Computed values

We ran ωB97M-V/C-PCM//B3LYP-D4 on H3PO4-assisted hydrolysis of the Si–F bond in Si(OSiH3)3–F (a cluster model of fluorinated SiO2) in aqueous solution (associative pathway, 3 additional explicit waters, etchant concentration 1 mol/L) (remark: this method missed its lab check) and found that its Gibbs energy of the second intermediate relative to the separated reactants (adduct, 25 °C) is 55.0 kJ/mol. We ran ωB97M-V/C-PCM//B3LYP-D4 on aqueous Si-N acid hydrolysis of Si(NHSiH3)2F-NHSiH3 (SiN cluster model) with H3O⁺ (associative pathway, 3 additional explicit waters, etchant concentration 1 mol/L) (remark: this method missed its lab check) and found that its Gibbs energy of the second intermediate relative to the separated reactants (adduct, 25 °C) is 26.8 kJ/mol, its Gibbs energy of the third intermediate relative to the separated reactants (adduct, 25 °C) is 40.1 kJ/mol and its Gibbs energy of the fourth intermediate relative to the separated reactants (adduct, 25 °C) is 2.6 kJ/mol.